Ag at the Σ19 (331)[1-10] symmetric tilt grain boundary in fcc Cu, one solute atom per 1.11 nm² by GGA-PBEsol (remark: the same calculation in r2SCAN missed its lab check) → min E_seg vs. substitutional solute in bulk Cu (E_seg < 0: segregation favored) -0.31 eV